DFT (r2SCAN) run on IrCd3O6 (space group P-31c) (remark: the magnetic order is undecided) finished: net magnetic moment = 0.00 μB per atom
DFT (r2SCAN) run on Ti5FePd14 (space group P4/m) finished: density = 10.11 g/cm³, energy above competing phases = 27 meV/atom, cohesive energy = 4.87 eV/atom, states at Fermi level = 0.38 per eV per atom